[WC] LaY2LuO6 (P3m1): V/N = 13.8 Å³ per atom